With PBEsol+D3, we obtain for tetragonal SrAuTeF [P4/nmm] (remark: doubtful: the cell is unstable against strain in DFT) a shear modulus (Hill average) of 14.42 GPa, a Young's modulus (Hill average) of 40.30 GPa, an elastic constant C11 of 108.7 GPa, an elastic constant C12 of 39.90 GPa, an elastic constant C13 of 56.57 GPa and an elastic constant C33 of 73.43 GPa. Calculations on cubic AlLiF6 [Fm-3m] with SevenNet-l3i5 (machine-learned potential) yield a shear modulus (Hill average) of 12.00 GPa, a Young's modulus (Hill average) of 32.62 GPa, a Poisson's ratio (Hill average) of 0.359, a longitudinal speed of sound in a polycrystal of 5.030 km/s, a transverse speed of sound in a polycrystal of 2.359 km/s and an elastic Debye temperature of 326.2 K. Calculations on tetragonal LaCuSb2O7Cl [P4/mmm] with SevenNet-l3i5 (machine-learned potential) yield a shear modulus (Hill average) of 39.35 GPa, a Young's modulus (Hill average) of 107.2 GPa, an elastic constant C11 of 215.5 GPa, an elastic constant C12 of 34.76 GPa, an elastic constant C13 of 110.3 GPa and an elastic constant C33 of 269.3 GPa. With PET-OMAD-S (machine-learned potential), we obtain for hexagonal LaLiGa [P6_3/mmc] a shear modulus (Hill average) of 17.37 GPa, a Young's modulus (Hill average) of 45.80 GPa, an elastic constant C11 of 82.25 GPa, an elastic constant C12 of 31.79 GPa, an elastic constant C13 of 25.33 GPa and an elastic constant C33 of 57.23 GPa. With PET-MAD-S 1.6 (machine-learned potential), we obtain for ZrAgGe2 [P4/nmm] a shear modulus (Hill average) of 55.92 GPa, a Young's modulus (Hill average) of 144.3 GPa, an elastic constant C11 of 186.7 GPa, an elastic constant C12 of 103.2 GPa, an elastic constant C13 of 76.50 GPa and an elastic constant C33 of 157.6 GPa. With PET-OMat-S (machine-learned potential), we obtain for tetragonal MnFe2Pt2Co5 [P4mm] a shear modulus (Hill average) of 78.01 GPa, a Young's modulus (Hill average) of 204.4 GPa, an elastic constant C11 of 250.5 GPa, an elastic constant C12 of 129.7 GPa, an elastic constant C13 of 158.6 GPa and an elastic constant C33 of 218.8 GPa. With GFN1-xTB (tight binding), we obtain for monoclinic RhCu11 [C2/m] a shear modulus (Hill average) of 21.86 GPa, a Young's modulus (Hill average) of 60.09 GPa, a Poisson's ratio (Hill average) of 0.375, a longitudinal speed of sound in a polycrystal of 3.687 km/s, a transverse speed of sound in a polycrystal of 1.651 km/s and an elastic Debye temperature of 231.0 K. With SevenNet-0 (machine-learned potential), we obtain for rhombohedral BeHg3STe3 [R3m] a shear modulus (Hill average) of 10.12 GPa, a Young's modulus (Hill average) of 28.04 GPa, an elastic constant C11 of 54.81 GPa, an elastic constant C12 of 32.50 GPa, an elastic constant C13 of 31.97 GPa and an elastic constant C33 of 69.19 GPa.